Si-Si bond oxidation in an aqueous medium with HO$_{2}$⁻ as the oxidant (silicon represented by a Si(SiH$_{3}$)F$_{2}$-SiH$_{3}$ cluster), stepwise oxidation mechanism, 3 additional explicit waters, etchant concentration 1 mol/L
functional: DLPNO-CCSD(T)/CBS//B3LYP-D4 plus ωB97M-V/SMD solvation
remark: this method missed its lab check
Gibbs energy barrier at 25 °C (largest rise from the reactants or any minimum reached first): 26.8 kJ/mol
log10 of the Eyring rate per bond in s⁻¹ (25 °C, 1 mol/L of etchant): 8.1

hexagonal Au1 Sc1 Si1 in P$\bar{6}$m2, no. 187
functional: r²SCAN + Boltzmann transport with electron-phonon scattering
remark: this method missed its lab check
phonon-limited resistivity at 295 K (along a): 42.9 μΩ cm
phonon-limited resistivity at 295 K (along c): 123 μΩ cm
phonon-limited resistivity at 295 K (from the conductivity's mean over directions): 54.8 μΩ cm
electron mean free path at 295 K, as ρλ over the phonon-limited resistivity: 20.0 nm